HSE06 gives the (Li_Ga + In_Ga) complex in gallium nitride (charge -1, spin 1/2, about Cs symmetry, nucleus: Ga with 4 N at 1.93 to 1.96 Å, 1.94 Å from the atom with the most spin, mean of 2 alike) (remark: the isotropic part lacks core polarization) an A_iso(⁶⁹Ga) of -92.8 MHz and a Ga-69 dipolar hyperfine constant A_dip (A∥ = A_iso + 2A_dip) of -0.57 MHz. r2SCAN predicts that calcium oxide (110) [Fm3̄m, no. 225] (15.2 Å thick slab, relaxed (1×1) surface cell, cleaved between planes 1.69 Å apart, both surfaces terminated by Ca and O, O atom 0.03 Å below the topmost atom) has an out-of-plane displacement Δz from the bulk site (positive outward) of -0.15 angstrom, an in-plane displacement from the bulk position of 0.00 angstrom, a Bader charge of -1.52 e and a d_min(O-Ca) of 2.256 angstrom. RPBE//rev-vdW-DF2 predicts that CH₃ adsorbed on Ru(0001) with an O precoverage of 11.8 nm⁻² (lateral cell area: 1.02 nm²) (remark: the same calculation in rev-vdW-DF2 missed its lab check on clean surfaces) has an adsorption energy E_ads (negative = bound) of -0.94 eV and a shift in adsorption energy vs. the clean surface (positive if weaker) of 0.85 eV. r2SCAN gives the (Nb_Zr + N_O) complex in monoclinic zirconia [P2₁/c, no. 14] (most favourable atomic arrangement for each defect charge) (remark: the pair may not be bound; the supercell may bias an open shell's anisotropy; not checked against measurements) a lowest principal value of the force dipole tensor at defect charge q = -2, Fermi level at the top of the valence band (positive when it dilates the crystal) of 1.3 eV, a middle principal elastic dipole moment at charge -2, Fermi level at VBM (sign convention: positive expands the crystal) of 1.5 eV and a highest principal component of the elastic dipole tensor, P_max (charge state -2, Fermi level at the valence band maximum, positive for expansion of the host) of 11.1 eV. r2SCAN gives the Cr_Si defect in ruthenium monosilicide [Pm3̄m, no. 221] (chemical-potential range limited by precipitation of the pure elements or by vacancies forming spontaneously, without other compounds as competing phases) (remark: not checked against measurements) a Cr impurity formation energy in the Ru-rich limit, referenced to bulk Cr of 0.30 eV and a Cr impurity formation energy in the Si-rich limit, referenced to bulk Cr of 0.56 eV. r2SCAN with semicore states predicts that an In atom (bonded to 6 O at 2.07 to 2.33 Å) in amorphous 3:1:1 indium-gallium-zinc oxide (pristine, quenched model 5) (remark: such values missed their lab check, which had only other elements; a learned potential made the glass) has a quadrupole coupling constant C_Q of ¹¹⁵In of -281 MHz. HSE06 on r2SCAN geometries predicts that a Zn atom (bonded to 4 O; 2.68 Å from the defect) at interstitial H (charge +1; as a hydroxyl; nearest metals Zn at 2.4 Å, Zn at 2.4 Å, Zn at 2.4 Å, Zn at 2.7 Å and Ga at 2.7 Å) in amorphous oxide of Ga and Zn in the atomic ratio 1:1 (remark: such values missed their lab check; a learned potential made the glass) has a ⁶⁷Zn NQCC (C_Q) of -29.3 MHz. harmonic transition-state theory on optB88-vdW//rev-vdW-DF2 gives the reaction TiCl2* + H* → TiCl* + HCl* on Si/Ti-terminated Ti5Si3(0001) (remark: the same calculation in rev-vdW-DF2 missed its lab check on barriers; the program warned about an electronic state; the path's real top is probably higher; probably too high; only an estimate, as no saddle converged) a log10 of the forward rate coefficient in s⁻¹ per surface site at 200 °C, for unit coverages of the reactants of -24.2, a log10 of the forward rate coefficient in s⁻¹ per surface site at 300 °C, for unit coverages of the reactants of -17.2, a log10 of the forward rate coefficient in s⁻¹ per surface site at 400 °C, for unit coverages of the reactants of -12.3 and a log10 of the reverse rate constant in s⁻¹ at 300 °C, per site at unit coverages of 9.8. HSE06 ΔSCF predicts that a Hf atom (bonded to 5 O at 1.94 to 2.16 Å; 2.3 Å from the defect's centre; 1.1 Å into the orthorhombic Hf0.5Zr0.5O2 from the interface) at an O vacancy (charge 0; 0.6 Å into the amorphous SiO2 from the interface) in a stack of orthorhombic Hf0.5Zr0.5O2(100) on amorphous SiO2 (remark: atoms' shifts narrowly missed their lab check; one small model of the interface; the alloy is an ordered stand-in; includes a wider rearrangement of the stack; the frozen core made Hf's shifts 21% too large in test molecules) has a Hf 4f core-level binding energy shift, referenced to the mean line inside orthorhombic Hf₀.₅Zr₀.₅O₂ without the defect of 0.11 eV. rev-vdW-DF2 predicts that the band of the rock of CH3 bonded to Si (mixed with the antisymmetric Si-C stretch of CH3 bonded to Si; the 2nd highest in wavenumber of 3 such; 2 modes per cell) at the reacting site after the step O-H* + SiMe3(NMe2) → O-SiMe3* + HNMe2 on α-cristobalite SiO2(101) with 4.9 single silanols per nm² (1.6 nm² cell) (remark: such values missed their lab check in r2SCAN+rVV10; the product may have lower forms) has an intensity-weighted centroid of the harmonic frequencies of 751 cm^-1. harmonic transition-state theory on rev-vdW-DF2 gives the reaction Si3H8* → SiH3SiHSiH3* + H* on Si-terminated IrSi(011) (axes b < a < c) precovered with 5.1 F per nm² (1.57 nm² cell) (remark: this method missed its lab check on clean surfaces' barriers; a bond is so stretched that an adsorbate may be little more than its pieces; an adsorbed state may be short-lived; the saddle is mainly another motion than the bond's breaking) a log10 of the reverse rate constant in s⁻¹ at 300 °C, per site at unit coverages of -3.2. G0W0@ωB97X-D3(BJ)//ωB97X-D3(BJ) gives gaseous TaMeCl3 (name: trichloro(methyl)tantalum) (remark: not checked against measurements) a vertical ionization energy from occupied level 1 (counted from the HOMO, degenerate levels as one) of 7.2 eV, a vertical ionization energy from occupied level 2 (counted from the HOMO, degenerate levels as one) of 11.1 eV, a vertical ionization energy from occupied level 3 (counted from the HOMO, degenerate levels as one) of 11.9 eV, a vertical ionization energy from occupied level 4 (counted from the HOMO, degenerate levels as one) of 12.3 eV, a vertical ionization energy from occupied level 5 (counted from the HOMO, degenerate levels as one) of 12.6 eV and a vertical ionization energy from occupied level 6 (counted from the HOMO, degenerate levels as one) of 12.9 eV. HSE06 gives the Se_Ge defect in germanium (most favourable atomic arrangement for each defect charge) a relaxation volume in charge state 0 of 14.7 Å^3, a biaxial strain coefficient of the formation energy, (001) plane, tensile strain positive, charge state q = 0 of -87 meV/% and a dE_f/dε (uniaxial stress ∥ [110], tensile ε > 0, q = 0) of -42 meV/%. HSE06 ΔSCF on r2SCAN+rVV10 geometries predicts that an O atom (bonded to S, and to Hf of the surface) of intact adsorbed SO2 on a-HfO₂ functionalized with OH at 6.7 groups/nm² (surface concentration Γ = 0.84 nm⁻²) (remark: its lab check passed, but had no case like this; one small patch, and a learned potential made the glass) has an EB(O 1s) (adsorbate-free surface E_vac = 0, calibrated to one experimental line) of 535.65 eV and an EB(O 1s) − EB(substrate O 1s) of 1.30 eV. ωB97M-V/SMD//B3LYP-D4 gives Si-O bond cleavage of Si(OH)₂-O in ring Si(OH)₂O(SiH₂O) (strained-SiO₂ cluster model) by H2O with NH₃ assistance, in aqueous solution (associative pathway, 3 additional explicit waters, etchant concentration 1 mol/L) (remark: this method missed its lab check) a gas-phase ΔEel part of the activation Gibbs energy at 25 °C of -42.7 kJ/mol, an implicit-solvent correction to the activation free energy at 25 °C of 2.4 kJ/mol, a ZPE correction to the activation free energy at 25 °C of 9.4 kJ/mol, a ΔH_therm contribution to ΔG‡(25 °C) of -2.2 kJ/mol and a contribution of the entropy of activation to ΔG‡ at 25 °C (−TΔS‡) of 55.7 kJ/mol. LC-ωPBE-D3(BJ)/SMD//B3LYP-D4 predicts that the oxidative attack of H₂O₂ on the Ge–Si bond of the GeH₂(SiH₃)–SiH₃ cluster model of SiGe in water (2 extra explicit H2O, [etchant] = 1 M, multistep oxidation pathway) (remark: this method missed its lab check; ωB97M-V's barriers for Ge and SiGe are far above those from measured etch rates) has a Gibbs free energy of activation ΔG‡ at 25 °C for the greatest climb from the reactants or any previously reached minimum of 158.7 kJ/mol and a log10 of the pseudo-first-order Eyring rate constant per bond in s⁻¹ at 25 °C and 1 mol/L etchant of -15.0. LAK on r2SCAN geometries predicts that a Zn atom (bonded to 4 O; 3.62 Å from the defect) at an O vacancy (charge +2; the missing O was bonded to 1 In and 3 Zn; nearest metals Zn at 2.1 Å, Zn at 2.1 Å, In at 2.5 Å, Zn at 2.8 Å and In at 3.3 Å) in amorphous oxide of In and Zn in the atomic ratio 1:3 (remark: such values missed their lab check; a learned potential made the glass) has a ⁶⁷Zn NQCC (C_Q) of 26.6 MHz. RPBE gives cluster of 2 Zn atoms on Mo(110) (most stable cluster geometry obtained, surface reaction not included) (remark: the same calculation in r2SCAN+rVV10 missed its lab check) an island binding energy per atom with respect to well-separated adatoms (> 0 if bound) of 0.04 eV, a ΔE for detaching one adatom to infinite separation on the surface of 0.09 eV, a per-atom energy with the bulk metal as zero of -0.44 eV and an energy released per atom on forming the adsorbed cluster from free gas-phase atoms (positive if exothermic) of 1.18 eV. r2SCAN+rVV10 predicts that the etch step (*Br)2(*PH)GaBr → the surface without it + GaBr3(g) (GaBr3 leaving; once the site has reacted with 3 HBr) on GaP(110) at zero adsorbate coverage (A = 1.25 nm² per surface cell) (remark: not checked against measurements; no saddle was found) has a barrier height of 1.59 eV. RPBE//rev-vdW-DF2 predicts that the reaction Pt(CH3)2(CO)2* → Pt(CH3)(CO)2* + CH3* on Si-terminated PtSi(011) (axes b < a < c) precovered with 15.8 Si per nm² (lateral cell area: 1.58 nm²) (remark: the barrier may be too high, as the path starts above the reactants' lowest state; the surface itself rearranges; the search may have missed a lower arrangement of the layer) has an Ea,app (from the gas-phase reactant) of 0.83 eV and a change in transition-state energy from the clean surface, with both energies relative to the gas of 0.58 eV. rev-vdW-DF2//r2SCAN+rVV10 predicts that the removal of one surface atom as AlCl3(g) on AlN(0001), with OH on three in four of the top Al atoms and H2O on the rest, after adsorbing 6.0 HCl per nm² (1.00 nm² cell) (remark: not checked against measurements; a rebuilt layer, which a real surface needn't reach; an upper bound; the polar slab has an unscreened field; the starting surface has a lower form) has an energy required for removal at the least strongly held site found, any ligands being taken from the surface of 3.11 eV. r2SCAN predicts that ZnTe (F-43m) with Sb on 6.25% of the Te sites (1.1×10²¹ cm⁻³) (periodic array of neutral dopants, at the undoped r2SCAN+rVV10 lattice, no spin-orbit coupling) (remark: the same calculation in HSE06 missed its lab check) has a shift of the absorption onset to higher energy on adding as many holes to the rigid bands of the undoped host of 0.454 eV, a Drude effective mass for an equal density of holes in the rigid bands of the undoped host of 0.543 m_0 and a rigid-band unscreened plasma energy of the pristine host at equal hole density of 1.68 eV. CCSD(T)//ωB97X-D3(BJ) predicts that the gas-phase dissociative ionization e⁻ + GeMe3(iPr) → GeMe3 + iPr⁺ + 2 e⁻ (remark: not checked against measurements) has a minimum energy thermochemically required for the reaction at 0 K of 10.66 eV. HSE06 gives oxygen vacancy (V_O) in amorphous indium scandium oxide with In:Sc = 5:1 (Fermi energy at EC, chemical potential set by ½O₂) (remark: a learned potential made the glass; not checked against measurements) a standard deviation of the defect formation energy across sites (q = +2) of 0.71 eV. r2SCAN+rVV10 gives the reaction O-H* + SiH3(NiPr2) → O-SiH3* + HNiPr2 (first ligand exchange) on OH-terminated 4H-SiC(0001) (one OH per surface Si) (lateral cell area of 0.98 nm²) (remark: not checked against measurements; includes a rearrangement after desorption; on the hexagonally stacked one of this polytype's two terraces; the by-product is still bonded) a desorption energy of the gaseous product of -0.25 eV. rev-vdW-DF2 predicts that adsorbed O atom on CO-precovered Ir(111), CO precoverage 7.8 × 10¹⁴ cm⁻² (lateral cell area: 1.03 nm²) has a shortest O-Ir distance (adsorbate O, surface Ir) of 2.06 angstrom. r2SCAN with semicore states gives an In atom (bonded to 6 O at 2.00 to 2.31 Å) in amorphous In-Ga oxide (In:Ga = 1:1) (defect-free, quenched sample 8) (remark: such values missed their lab check, which had only other elements; a learned potential made the glass) a quadrupole coupling constant C_Q of ¹¹⁵In of -314 MHz. harmonic transition-state theory on optB88-vdW//rev-vdW-DF2 gives the decomposition of SiH₂Cl₂* to SiHCl₂* + H* over Ni/Si-terminated NiSi(111) in the presence of coadsorbed CH₂CHCH₂ (1.7 nm⁻²) (lateral cell area: 1.16 nm²) (remark: the same calculation in rev-vdW-DF2 missed its lab check on clean surfaces' barriers; the saddle is mainly another motion than the bond's breaking) a log10(k1/s⁻¹), forward step, T = 200 °C of 9.2, a log10(k1/s⁻¹), forward step, T = 300 °C of 9.6, a log10(k1/s⁻¹), forward step, T = 400 °C of 9.9, a log10 of the reverse rate constant in s⁻¹ at 300 °C, per site at unit coverages of -0.9 and a log₁₀ of the reaction probability per gas-surface collision at 300 °C, without blocking by the layer of -1.7. r2SCAN+rVV10//rev-vdW-DF2 predicts that the surface reaction CH₃N(C)CHCH(O)N(CH₃)CH₃_ads → CH₃N(C)CHCH(O)N(CH₂)CH₃_ads + H_ads on single-crystal Co(0001) (remark: the same calculation in rev-vdW-DF2 missed its lab check; its magnetic state may differ from rev-vdW-DF2's) has a transition-state energy relative to the adsorbed reactant of 1.13 eV. TASK predicts that an O vacancy with added N near the interface of amorphous Al2O3 on ZnO(11-20) (0.5 Å into the ZnO from interface 1) (remark: one site in one model; one charge is only metastable; the same calculation in HSE06 missed its lab check) has an ε(+2/+1) − E_VBM, ZnO of -0.32 eV and an ε(+1/0) − E_VBM, ZnO of -0.45 eV. r2SCAN+rVV10 gives Lu-doped rutile TiO₂ with 1 Lu replacing Ti and 1 interstitial H per 16 formula units (lowest-energy arrangement identified, zero stress, space group P1, ideal rutile cell setting with a ≤ b) (remark: this method missed its lab check; the rutile cell can't hold a distortion that may lower it; the cell is polar, so this may be a frozen ferroelectric's response; undoped rutile TiO2 comes out much too soft) an ω_soft (E ∥ a) of 51 cm^-1, a polar soft-mode frequency ωSM along b of 59 cm^-1, an ω_soft (E ∥ c) of 51 cm^-1, a soft-mode share of the a-axis lattice permittivity of 0.13, a fraction of the b-axis ionic permittivity due to the soft mode of 0.25 and a fraction of the c-axis ionic permittivity due to the soft mode of 0.15. HSE06 predicts that the (V_O + Zr_La) complex in hexagonal lanthanum oxide [P3̄m1, no. 164] (most favourable atomic arrangement for each defect charge) (remark: not checked against measurements) has a lowest principal value of the force dipole tensor at defect charge q = +3, Fermi level at the top of the valence band (positive when it dilates the crystal) of -6.5 eV, a middle principal elastic dipole moment at charge +3, Fermi level at VBM (sign convention: positive expands the crystal) of -6.3 eV and a highest principal component of the elastic dipole tensor, P_max (charge state +3, Fermi level at the valence band maximum, positive for expansion of the host) of 1.8 eV.